Compound  System  Method  Remark  Mean QTAIM charge of the cations in cation plane 1 [e]  Mean QTAIM charge of the cations in cation plane 2 [e]  Mean QTAIM charge of the cations in cation plane 3 [e]  Mean QTAIM charge of the cations in cation plane 4 [e]  Mean QTAIM charge of the cations in cation plane 5 [e]  Mean QTAIM charge of the cations in cation plane 6 [e]
shorted FeCAP made of (001)-oriented Pca21 Hf0.5Zr0.5O2 and (111)-oriented, titanium-terminated TiN electrodes  8 cation planes thick, ordered alloy, rock-salt TiN strained to fit the film, abrupt single-domain model, polarization counted from cubic fluorite, polarized from bottom to top, with one O vacancy between cation planes 5 and 6 from the bottom, on a site that is threefold in the bulk, one per 79 Å², neutral cell, planes counted from the interface that the polarization points away from  r2SCAN+rVV10  not checked against measurements; the film became distorted at an interface  2.19  2.67  2.67  2.67  2.52  2.58
tetragonal BaTiO3(001) thin film (space group P4mm) with platinum (001) top and bottom electrodes shorted together  17 cation planes thick, ending in BaO, fcc Pt strained to fit the film, abrupt single-domain model, with Ca in place of all the outermost cations at its top interface, polarized away from the top interface, reached by spontaneous reversal from the opposite polarity, planes counted from the interface that the polarization points away from  r2SCAN+rVV10  not checked against measurements  1.56  2.29  1.56  2.28  1.56  2.28
wurtzite-type Ga0.67Sc0.33N(0001) capacitor with Ni-terminated NiAl(001) electrodes at zero bias  8-cation-plane film, minority cations ordered in zigzag chains, CsCl-prototype NiAl strained to the film's in-plane lattice, idealized abrupt single-domain geometry, layer index increasing along P  r2SCAN+rVV10  not checked against measurements  1.68  1.69  1.70  1.70  1.70  1.70
ferroelectric Pca2_1 Hf0.5Zr0.5O2(111) film sandwiched between Ru(0001) electrodes under short-circuit conditions  6 cation planes thick, ordered alloy, hcp Ru strained to fit the film, abrupt single-domain model, polarization counted from cubic fluorite, with Zn in place of all the outermost cations and 1 O removed for each outermost cation at its top interface, polarized away from the top interface, planes counted from the interface that the polarization points away from  r2SCAN+rVV10  not checked against measurements  1.10  2.67  2.68  2.68  2.68  2.55
a shorted capacitor of polar (Pca21) ZrO2 (001) between Ti-ended TiN(111) electrodes  8 cation planes thick, rock-salt TiN strained to fit the film, abrupt single-domain model, polarization counted from cubic fluorite, with 1/2 O added and 1/2 H added for each outermost cation at its top interface, polarized away from the top interface, planes counted from the interface that the polarization points away from  r2SCAN+rVV10  not checked against measurements  2.61  2.68  2.68  2.68  2.68  2.67
ferroelectric orthorhombic (Pca2_1) ZrO2(001) sandwiched between short-circuited Si-terminated WSi2(001) electrodes  8 cation planes thick, tetragonal WSi2 strained to fit the film, abrupt single-domain model, polarization counted from cubic fluorite, polarized from bottom to top, with one O moved from the film's outermost layer into the electrode at the bottom interface, one per 53 Å², neutral cell, planes counted from the interface that the polarization points away from  r2SCAN+rVV10  not checked against measurements  2.52  2.68  2.68  2.68  2.68  2.68
a shorted capacitor of wurtzite AlN (0001) between W(110) electrodes  8 cation planes thick, bcc W strained to fit the film, abrupt single-domain model, polarized from bottom to top, with one N vacancy in the layer of cation plane 7 from the bottom, one per 42 Å², neutral cell, planes counted from the interface that the polarization points away from  r2SCAN+rVV10  not checked against measurements  2.39  2.40  2.40  2.40  2.40  2.24
a shorted capacitor of wurtzite Zn0.67Mg0.33O (0001) between N-ended HfN(111) electrodes  8 cation planes thick, ordered alloy with zigzag chains of the rarer cation, rock-salt HfN strained to fit the film, abrupt single-domain model, planes counted from the interface that the polarization points away from  r2SCAN+rVV10  not checked against measurements; an electrode reconstructed  1.39  1.40  1.41  1.41  1.41  1.41